Calculated properties

Formula & Symmetry & System & Theory & Result \\
\hline
UCuSn & P6$_3$/mmc & +1% biaxial strain parallel to (0001) & CHGNet 0.3.0 (machine-learned potential) & E$_{strained}$ − E$_{unstrained}$ 0.559 meV/atom; mean in-plane normal stress in the tension-positive convention -0.221 GPa \\
Os$_4$Rh$_5$ & I4/mmm & lattice parameters set to Os$_4$Pt$_5$ values & LDA (VWN) & D(E) averaged from about 0.2 eV below to about 0.2 eV above E$_F$ 0.902 states/eV per atom \\